Computed values

crystal, space group, case, method, remark, result
CdZn6O7, C2, "neutral O vacancy (site 3 of 4), 28-atom cell, from the pure elements", HSE06, doubtful: it includes the strain energy of another functional's geometry, E_f 4.01 eV
Zr2TaC2N, "P3m1, No. 156", "(11-20) face, 4.8 Å film", SevenNet-0 (machine-learned potential), -, γ_surf 2.62 J/m²
half-Heusler TbPtSb, -, -, PBEsol, -, cell volume per atom 23.3 Å³/atom
CsB2TaO6, "Pmn2_1, No. 31", -, HSE06, -, calculated largest gap near E_F 5.064 eV; calculated occupied-unoccupied gap 5.064 eV
Y3NiGa3Si2, "P-62m, No. 189", "(10-10) face, 5.9 Å film", r2SCAN+rVV10, -, density of states within about 0.2 eV of the Fermi energy 0.298 states/eV per atom
Ba2CuZn, P63/mmc, "(10-11) surface, 11.2 Å film", HSE06, -, density of states within about 0.2 eV of the Fermi energy 0.775 states/eV per atom
Sc3Al2As3Se3, "Pmm2, No. 25", -, r²SCAN, -, average distance from Sc to its 4 nearest neighbors 2.604 angstrom
TiCuGa, "P-62m, No. 189", -, PET-OMat-S (machine-learned potential), -, shear modulus (VRH average) 59.20 GPa; polycrystalline Young's modulus (Hill) 153.0 GPa; elastic constant C11 194.5 GPa; elastic constant C12 75.95 GPa; elastic constant C13 103.0 GPa; elastic constant C33 154.2 GPa